When the Ga_Hf–Si_Hf pair in ZrHfO4 (Pc) (polar orthorhombic phase, Hf and Zr in alternate (001) planes, charge 0, spin 1/2, about C1 symmetry, nucleus: Zr with 7 O at 2.01 to 2.39 Å, 2.39 Å from the atom with the most spin) is calculated with DFT-HSE06 (remark: a lower, rearranged state exists; the isotropic part lacks core polarization), the axial ⁹¹Zr hyperfine coupling b (A∥ = a + 2b) is -0.34 MHz. When N on O's site next to Y on Zr's site in monoclinic ZrO2 (P21/c) (charge +3, spin 1/2, on the O site with 3 Zr at a mean 2.09 Å, about C1 symmetry, nucleus: Zr with 6 O at 2.07 to 2.20 Å and 1 N at 2.42 Å, 2.42 Å from the atom with the most spin) is calculated with PBEsol on HSE06 geometries (remark: the isotropic part lacks core polarization), the axial ⁹¹Zr hyperfine coupling b (A∥ = a + 2b) is 0.51 MHz. When a La_Zr center in tetragonal ZrSiO4 (I4_1/amd) (charge 0, spin 1/2, about C1 symmetry, nucleus: Zr with 8 O at 2.05 to 2.31 Å, 2.11 Å from the atom with the most spin) is calculated with DD-PBE0 on HSE06 geometries (remark: the defect's images may have set the spin's place; the isotropic part lacks core polarization), the axial ⁹¹Zr hyperfine coupling b (A∥ = a + 2b) is 0.47 MHz.